Simulation summary

| Formula | Case | Method | Remark | ⁶⁷Zn quadrupole coupling C_Q (eQV_zz/h) [MHz] | Asymmetry parameter η of the electric field gradient tensor |
|---|---|---|---|---|---|
| non-crystalline InGaZnO$_4$ | Zn atom (bonded to 3 O and 1 H; to 4 O without the defect; 1.75 Å from the defect) at interstitial H (charge -1; as H on metal; nearest metals Ga at 1.6 Å, Zn at 1.7 Å, In at 2.9 Å, Zn at 3.0 Å and Zn at 3.5 Å) | r2SCAN | such values missed their lab check; a learned potential made the glass; usually not the lowest form at this charge; includes a lasting rearrangement of the glass | -24.7 | 0.66 |